rhombohedral BiInSe3 (R3m)
functional: AMSET without the carriers' screening of phonons (r²SCAN's bands fitted to HSE06's, with spin-orbit coupling)
peak power factor with electrons at 600 K by AMSET along the best axis: 5.1 μW/(cm K²)
conductivity with 10¹⁹ electrons per cm³ at 600 K by AMSET: 51 S/cm
mobility with 10¹⁹ electrons per cm³ at 600 K by AMSET: 32 cm²/(V s)